DFT results

compound	method	interfacial energy σ [J/m²]
YSb on a Ga2AsSb (110) substrate	r2SCAN	0.375
Be on an AlGaSb2 (001) substrate	r2SCAN	1.57
Cu on an AlSb (110) substrate	r2SCAN	0.855
Lu on a GaAs (110) substrate	r2SCAN	-2.81